Calculated properties

YAl<sub>2</sub> (space group Fd-3m, #227) by PBEsol + defect scattering theory (remark: not checked against measurements; this defect holds the excess only above a site fraction of about 5e-13 at 400 °C) => off-stoichiometry residual resistivity coefficient per at.% Y excess, for Y atoms occupying Al sites at low defect concentration 48.8 μΩ-cm
YAl<sub>3</sub> (space group P6<sub>3</sub>/mmc, #194) by RPBE + defect scattering theory (remark: not checked against measurements; this defect holds the excess only below a site fraction of about 1e-08 at 400 °C) => residual resistivity per at.% excess Y in the dilute limit, with Al vacancies as the compensating defect 155 μΩ-cm